Calculated properties

[PET-OMat-S (machine-learned potential)] NpNi2 [C2/m], Zr-on-Np substitution (Zr_Np), 1 in 12 (remark: doubtful): substitutional energy = -0.67 eV
[SCAN+rVV10] Pb7S2Te5 [P-1], Ge-on-Pb substitution (Ge_Pb) (next to 3 S and 3 Te), 1 in 14 (remark: doubtful: it includes the strain energy of another functional's geometry): substitutional energy = 0.84 eV
[r2SCAN+rVV10] MgHgTe2 [Pmn21], In-on-Hg substitution (In_Hg), 1 in 8: substitutional energy = 0.24 eV
[OFR2] Mg3Y3PdGa2 [P31m], La substituting for Y, 1 in 9 (remark: doubtful: it includes the strain energy of another functional's geometry): substitutional energy = 0.26 eV